* GaSb (I-4m2), (100) surface, 10.9 Å film: HSEsol (remark: doubtful: it includes the strain energy of another functional's geometry) surface energy 0.48 J/m²
* Nb2WMoSe8 (P-6m2), Bi substituting for Nb, 1 in 6: r2SCAN density of states within about 0.4 eV of the Fermi level 0.320 states/eV per atom
* calcium gallium germanide Ca$_5$GaGe$_2$ (I4/mcm, No. 140), Si dopant on a Ga site, substituted fraction x = 1/4: r2SCAN (remark: doubtful: the average over energy may be far from the value at the Fermi level itself, and can even change the other way) density of states within about 0.4 eV of the Fermi level 0.542 states/eV per atom
* AmOCl (100) (P4/nmm, No. 129), 3.9 Å thick layer: HSE06 (remark: doubtful: it includes the strain energy of another functional's geometry) surface energy 0.33 J/m²
* BaPdSi3 (I4mm): r²SCAN+SOC density of states within about 0.4 eV of the Fermi level 0.324 states/eV per atom
* Ca2NiCuSn4 (Amm2), (010) surface, 6.5 Å film: HSE06 calculated band gap 0.00 eV
* zinc oxide ZnO (Pbca, No. 61), (010) surface, 9.6 Å thick layer: optB88-vdW (remark: doubtful: it includes the strain energy of another functional's geometry) surface energy 1.15 J/m²
* AlNb$_2$C MAX phase (P6$_3$/mmc, No. 194), Au dopant on an Al site, substituted fraction x = 1/8: LDA (remark: doubtful: it includes the strain energy of another functional's geometry) substitution energy 0.65 eV